Calculated properties

Compound	Symmetry	System	Theory	Remark	Atomic p spin population ρ_p (PAW sphere) [electrons]
α-aluminium oxide	R3̄c	nearest-neighbor Ga_Al–Oᵢ pair, charge -1, spin 1/2, about C1 symmetry, nucleus: O with 3 Al at 1.81 to 1.96 Å and 1 Ga at 1.91 Å, 3.86 Å from the atom with the most spin	HSE	this charge is never the stable one	0.037
beta-gallia	-	nearest-neighbor Zn_Ga–V_O pair, charge 0, spin 1/2, on the O site with 3 Ga at a mean 1.91 Å and the Ga site with 6 O at a mean 2.00 Å, about C1 symmetry, nucleus: O with 3 Ga at 1.88 to 2.03 Å and 1 Zn at 2.16 Å, 4.27 Å from the atom with the most spin	HSE	this charge is never the stable one	0.008
hexagonal lanthanum(III) oxide	-	Fe_La center, charge +2, spin 7/2, about Cs symmetry, nucleus: O with 1 Fe at 1.91 Å and 3 La at 2.36 to 2.43 Å, 1.91 Å from the atom with the most spin	HSE	-	0.156